Task: estimate the optB88-vdW//rev-vdW-DF2 result for CoCp(CO)2 adsorbed on Co/Si-terminated CoSi(100) precovered with 5.1 I per nm² (1.56 nm² cell) (remark: the same calculation in rev-vdW-DF2 missed its lab check on clean surfaces).
Answer: binding energy to the surface (negative if bound) -0.61 eV and coverage-induced change in adsorption energy from the clean surface (positive if weaker) 1.66 eV